Simulation summary

We ran WC on the point defect Alᵢ[0] in Al₃Hf₂ (Fdd2, no. 43) (in the hafnium-rich limit, using a cell of 30 atoms) (remark: doubtful: it includes the strain energy of another functional's geometry) and found that its formation energy E_f is 3.82 eV.
When a neutral O vacancy (site 1 of 2) in HfZrTi2O8 (I-4) (24-atom cell, from the pure elements) is calculated with DFT (PBEsol), the formation energy E_f is 5.64 eV.